Simulation summary

When MgHgZn₂S₄ (space group R3m) is calculated with r2SCAN, the harmonic mean of the directional hole effective masses is 0.546 m_e. When Sc2AgAuSn2S8 (space group Imm2) is calculated with SOGGA11 (remark: doubtful: the gap is so narrow that the bands may be inverted), the harmonic mean of the directional hole effective masses is 0.595 m_e. When a sheet of LiH2N (space group C2/c) (1 layer) is calculated with rVV10, the harmonic mean of the directional hole effective masses is 1.092 m_e. When Hf₂PdNiSi₂ (space group R3m) is calculated with HSE06, the harmonic mean of the directional hole effective masses is 0.543 m_e, the Hill-averaged shear modulus GH is 79.53 GPa, the VRH Young's modulus is 204.7 GPa, the C11 is 269.0 GPa, the C12 is 110.9 GPa and the C13 is 98.54 GPa. When BeCdSe₂ (space group Pna2₁) is calculated with r2SCAN, the harmonic mean of the directional hole effective masses is 0.423 m_e. When Cs2NiBr5 (space group I4mm) is calculated with HSE06, the harmonic mean of the directional hole effective masses is 1.285 m_e and the largest atomic spin magnetic moment is 1.139 μ_B. When a two-dimensional (2D) nanosheet of KSnFI₂ (space group P2₁/m) (1 layer) is calculated with r²SCAN+rVV10, the harmonic mean of the directional hole effective masses is 0.688 m_e. When BeZn₃S₄ (space group P4̄3m) is calculated with GLLB-SC, the harmonic mean of the directional hole effective masses is 0.504 m_e. We ran r2SCAN on Cu₃AgGa₂Al₂Te₈ (space group C2) and found that its harmonic mean of the directional hole effective masses is 0.210 m_e and its Cu₂GaAlTe₄–Ag₂GaAlTe₄ mixing energy (I4̄2m endmembers as reference) is 4.860 meV/atom. When Ga₅P₄Sb (space group I4̄) is calculated with PBEsol, the harmonic mean of the directional hole effective masses is 0.188 m_e, the Hill-averaged shear modulus GH is 47.66 GPa, the VRH Young's modulus is 118.3 GPa, the C11 is 130.6 GPa and the C12 is 44.21 GPa. We ran r2SCAN on B2NP (space group P-4m2) and found that its harmonic mean of the directional hole effective masses is 0.308 m_e. When Zn₂Cd₃HgS₄Se₂ (space group P1) is calculated with mTASK, the harmonic mean of the directional hole effective masses is 0.456 m_e. When CsRbMgI₄ (space group I4mm) is calculated with r2SCAN (remark: doubtful: two programs disagree under PBEsol), the harmonic mean of the directional hole effective masses is 1.174 m_e, the Poisson's ratio from the Hill-averaged bulk and shear moduli is 0.320, the polycrystalline shear wave velocity is 1.176 km s⁻¹ and the θD from the mean sound velocity is 109.9 K. We ran TASK on TlHBr2 (space group I4/mcm) and found that its harmonic mean of the directional hole effective masses is 0.751 m_e. When a two-dimensional (2D) nanosheet of PdSe₆I₂ (space group P1̄) (3 layers) is calculated with rVV10 (remark: doubtful), the harmonic mean of the directional hole effective masses is 1.559 m_e. When Ca4GeS5 (space group I4) is calculated with PBEsol, the harmonic mean of the directional hole effective masses is 0.591 m_e, the Hill-averaged shear modulus GH is 38.56 GPa, the VRH Young's modulus is 95.10 GPa, the C11 is 131.0 GPa and the C12 is 31.55 GPa.